Calculated properties

When Fe2BaS3 (space group Cmcm) is calculated with DFT (PBE), the formation energy per atom is -0.98 eV atom⁻¹. We ran DFT (PBE) on the WTa(0 1 0) surface (space group Cmmm) (13.9 Å slab) and found that its electronic DOS in a window of about ±0.2 eV centered on the Fermi energy is 0.850 states/eV per atom. When Nb3Hf2 (space group Fmmm) is calculated with DFT (PBE), the atomic volume is 19.7 A^3/atom. We ran optB88-vdW on SnSiGe2O8 (space group Immm) and found that its atomic volume is 9.9 A^3/atom. We ran DFT (PBE) on the MoTaZr(0 1 0) surface (space group Cmmm) (20.8 Å slab) and found that its mean nearest-neighbor separation is 2.705 Å, its height difference between the highest and lowest nuclei in the film is 18.38 Å and its shortest interatomic distance is 2.588 Å. When GaAl3As4 (space group R3m) is calculated with DFT-LDA, the formation energy per atom is -0.43 eV atom⁻¹. We ran r2SCAN meta-GGA on a neutral vacant Bi site in demicheleite-(I) (BiSI) (24 atoms per supercell) and found that its average displacement of first-nearest-neighbor atoms away from the defect site is -0.995 Å and its maximum host-atom displacement is 2.281 Å. We ran DFT (PBE) on Ti6BGa2 (space group P-62m) and found that its formation energy per atom is -0.44 eV atom⁻¹. We ran PBE0 on Tl3AsSe2S (space group Cm) and found that its calculated electronic band gap is 1.83 eV. We ran PBE+D3 on a (10-10) thin film of Bi2LaLi3 (slab thickness of about 12 Å) and found that its E_vac − E_VBM is 3.68 eV. We ran DFT (PBEsol) on the NiCoB(0 1 0) surface (space group Ima2) (9.8 Å slab) and found that its work function φ is 4.40 eV. We ran DFT (PBE) on the (11-20) surface of Li2NbBiO6 (space group R-3) (10.5 Å film) and found that its E_vac − E_VBM is 7.12 eV. When Ta3Ge4Si2 (space group C222) is calculated with DFT (PBEsol) (remark: without LO-TO splitting), the highest Γ-point phonon frequency is 381 cm^-1. We ran HSEsol on Na6AuCuO4 (space group Cmmm) and found that its calculated electronic band gap is 2.96 eV. When a Sn dopant on a Si site in stishovite (SiO2) (space group P4_2/mnm) (1 of 16 replaced) is calculated with PBEsol+D3(BJ) (remark: doubtful: it includes the strain energy of another functional's geometry), the substitutional energy is 4.59 eV. When a sheet of HfSSe is calculated with HSE06 hybrid DFT (remark: doubtful), the E_vac − E_CBM is 4.75 eV. When the MgCaSi(0 0 1) surface (space group Pnma) (8.2 Å slab) is calculated with DFT-LDA, the E_vac − E_VBM is 2.86 eV. When the (001) surface of Hf3C2N (space group I4/mmm) (20.6 Å film) is calculated with DFT (PBEsol), the mean nearest-neighbor separation is 2.239 Å, the height difference between the highest and lowest nuclei in the film is 18.23 Å and the shortest interatomic distance is 2.142 Å. When RuCo (space group P4/mmm) is calculated with DFT (PBEsol), the electronic DOS in a window of about ±0.2 eV centered on the Fermi energy is 1.392 states/eV per atom, the average Fermi velocity is 4.022 10⁵ m/s and the electron spin polarization in an energy window around E_F is 14.50 %. We ran DFT (PBE) on a neutral Sc vacancy in ScTaO4 (space group Cmmm) (24-atom cell) and found that its average displacement of first-nearest-neighbor atoms away from the defect site is 0.132 Å and its maximum host-atom displacement is 0.507 Å. When the (010) surface of β-AuSe (space group C2/m) (3.7 Å film) is calculated with DFT (PBEsol), the mean nearest-neighbor separation is 2.420 Å, the height difference between the highest and lowest nuclei in the film is 2.925 Å and the shortest interatomic distance is 2.406 Å. When the ZnScInO4(11-20) surface (space group R3m) (6.8 Å slab) is calculated with DFT (PBE) (remark: doubtful: it includes the strain energy of another functional's geometry), the surface energy is 1.13 J/m^2. When the ZrHfO4(0 1 0) surface (space group Pmmn) (7.2 Å slab) is calculated with DFT (PBEsol), the E_vac − E_CBM is 2.37 eV. We ran DFT-LDA on the (11-20) surface of HfTiTaN3 (space group P3m1) (9.2 Å film) and found that its work function φ is 3.76 eV.